## Cs3KAg2Sb2 (Pm)
PET-OMat-S (machine-learned potential) results
E_form: -0.40 eV per atom

## BaMgGe (P4/nmm)
MACE-MPA-0 (machine-learned potential) results
E_form: -0.54 eV per atom

## tetragonal RhPtAl2 (No. 123)
SevenNet-l3i5 (machine-learned potential) results
E_form: -1.04 eV per atom

## MgY2S4 (P-6m2)
DFT-LDA results
E_form: -1.77 eV per atom